AuBr$_{4}$Rb (P2$_{1}$/c, monoclinic) | r2SCAN+rVV10 shifted to the HSE06 gap | n$_{∞}$: 2.15 | ε$_{∞}$: 4.61 | optical constant n at 589 nm: 2.43 | double refraction at long wavelengths: 0.259 | double refraction for 589 nm light: 0.362 | photon energy at which the direct absorption coefficient reaches 1 μm⁻¹: 2.56 eV [experiment: AuBr4Rb (phase not stated): refractive index = 2.16 (at 589 nm, greatest principal value)]
AgP$_{2}$Rb$_{5}$ (P6$_{3}$/mmc, hexagonal) | r2SCAN+rVV10 shifted to the HSE06 gap | n$_{∞}$: 2.39 | ε$_{∞}$: 5.73 | optical constant n at 589 nm: 3.07 | double refraction at long wavelengths: 0.424 | double refraction for 589 nm light: 0.932 | photon energy at which the direct absorption coefficient reaches 1 μm⁻¹: 1.70 eV
Cl$_{4}$CoF$_{2}$K$_{2}$ (C2/m, monoclinic) | r2SCAN+U shifted to the HSE06 gap | n$_{∞}$: 1.93 | ε$_{∞}$: 3.73 | optical constant n at 589 nm: 2.25 | double refraction at long wavelengths: 0.370 | double refraction for 589 nm light: 0.751 | photon energy at which the direct absorption coefficient reaches 1 μm⁻¹: 1.96 eV
Li2PbCdO4 (I-42m) | r2SCAN shifted to the HSE06 gap | n$_{∞}$: 2.15 | ε$_{∞}$: 4.61 | optical constant n at 589 nm: 2.55 | double refraction at long wavelengths: 0.001 | double refraction for 589 nm light: 0.087 | photon energy at which the direct absorption coefficient reaches 1 μm⁻¹: 2.10 eV
Cl$_{6}$MgTlU (P$\bar{3}$1c, trigonal) | r2SCAN+U shifted to the HSE06 gap | n$_{∞}$: 1.77 | ε$_{∞}$: 3.13 | optical constant n at 589 nm: 1.82 | double refraction at long wavelengths: 0.020 | double refraction for 589 nm light: 0.024 | Abbe number V$_{d}$: 18
AgO$_{8}$S$_{2}$Ti (C2/m, monoclinic) | r2SCAN+U shifted to the HSE06 gap | n$_{∞}$: 1.72 | ε$_{∞}$: 2.97 | optical constant n at 589 nm: 1.75 | double refraction at long wavelengths: 0.014 | double refraction for 589 nm light: 0.014 | Abbe number V$_{d}$: 39
K$_{2}$Be(SeO$_{4}$)$_{2}$·2H$_{2}$O (P2$_{1}$/c, monoclinic) | r2SCAN shifted to the HSE06 gap | n$_{∞}$: 1.56 | ε$_{∞}$: 2.43 | optical constant n at 589 nm: 1.57 | double refraction at long wavelengths: 0.009 | double refraction for 589 nm light: 0.009 | Abbe number V$_{d}$: 62
Cl$_{3}$F$_{3}$In$_{2}$Np (Amm2, orthorhombic) | r2SCAN shifted to the HSE06 gap | n$_{∞}$: 2.20 | ε$_{∞}$: 4.82 | optical constant n at 589 nm: 2.12 | double refraction at long wavelengths: 0.166 | double refraction for 589 nm light: 0.401 | photon energy at which the direct absorption coefficient reaches 1 μm⁻¹: 1.20 eV
KNbO$_{8}$V$_{2}$ (Pnma, orthorhombic) | r2SCAN shifted to the HSE06 gap | n$_{∞}$: 2.05 | ε$_{∞}$: 4.22 | optical constant n at 589 nm: 2.14 | double refraction at long wavelengths: 0.036 | double refraction for 589 nm light: 0.032 | Abbe number V$_{d}$: 18
C$_{8}$H$_{18}$N$_{3}$S$_{3}$V (P2$_{1}$, monoclinic) | r2SCAN+rVV10 shifted to the HSE06 gap | n$_{∞}$: 1.91 | ε$_{∞}$: 3.65 | optical constant n at 589 nm: 1.99 | double refraction at long wavelengths: 0.184 | double refraction for 589 nm light: 0.205 | Abbe number V$_{d}$: 15
Bi$_{2}$S$_{5}$Zr (Cmcm, orthorhombic) | r2SCAN+rVV10 shifted to the HSE06 gap | n$_{∞}$: 3.06 | ε$_{∞}$: 9.39 | optical constant n at 589 nm: 3.78 | double refraction at long wavelengths: 0.258 | double refraction for 589 nm light: 0.768 | photon energy at which the direct absorption coefficient reaches 1 μm⁻¹: 2.19 eV
MnZrCl6 (R-3) | r2SCAN+U+rVV10 shifted to the HSE06 gap | n$_{∞}$: 1.98 | ε$_{∞}$: 3.93 | optical constant n at 589 nm: 2.05 | double refraction at long wavelengths: 0.017 | double refraction for 589 nm light: 0.023 | Abbe number V$_{d}$: 20
Cs3RbK2Bi2 (P3m1) | r2SCAN+rVV10 shifted to the HSE06 gap | n$_{∞}$: 2.73 | ε$_{∞}$: 7.46 | optical constant n at 589 nm: 1.76 | double refraction at long wavelengths: 0.105 | double refraction for 589 nm light: 0.902 | photon energy at which the direct absorption coefficient reaches 1 μm⁻¹: 0.82 eV
beta-Er(BH4)3 | r2SCAN shifted to the HSE06 gap (remark: 4f levels left out) | n$_{∞}$: 1.64 | ε$_{∞}$: 2.68 | optical constant n at 589 nm: 1.66 | Abbe number V$_{d}$: 35 | photon energy at which the direct absorption coefficient reaches 1 μm⁻¹: 5.97 eV | calculated onset energy in excess of the band gap E$_{g}$: 0.00 eV
ClHKORb (P2$_{1}$/m, monoclinic) | r2SCAN shifted to the HSE06 gap | n$_{∞}$: 1.53 | ε$_{∞}$: 2.35 | optical constant n at 589 nm: 1.55 | double refraction at long wavelengths: 0.006 | double refraction for 589 nm light: 0.005 | Abbe number V$_{d}$: 53
CaGeO$_{3}$ (P$\bar{1}$, triclinic) | r2SCAN shifted to the HSE06 gap | n$_{∞}$: 1.74 | ε$_{∞}$: 3.02 | optical constant n at 589 nm: 1.76 | double refraction at long wavelengths: 0.011 | double refraction for 589 nm light: 0.012 | Abbe number V$_{d}$: 49